DFT results

## (110)-oriented BaAlSi surface in P2_13
r²SCAN results
surface energy: 0.63 J/m²